First-principles data

When the (10-11) TiO2 surface [P3_121, #152] (3.9 Å thick) is calculated with LDA+U (remark: doubtful: it includes the strain energy of another functional's geometry), the surface energy is 0.57 J/m2. Measurements on TiO2 (rutile, P42/mnm) find a mean surface energy of 2.2 J/m² (calorimetry).
We ran GGA-PBEsol on Li4Mg2SiSn [Cmm2] and found that its lattice constant a is 9.188 Å, its lattice constant b is 9.192 Å and its lattice constant c is 6.555 Å.
When the (111) antifluorite Be2B surface (7.9 Å thick) is calculated with GGA-PBE, the surface energy is 1.70 J/m2.
We ran PET-OMat-S (machine-learned potential) on the (110) MnPtSb surface [F-43m, #216] (8.7 Å thick) and found that its surface energy is 0.98 J/m2.